Calculated properties

crystal & space group & method & remark & mixing energy relative to Pb and Al in the Fm-3m structure [meV per atom] \\
\hline
AlPb$_3$ & #221 & PBEsol & doubtful: the cell and its end members may not have kept one structure & 176.6 \\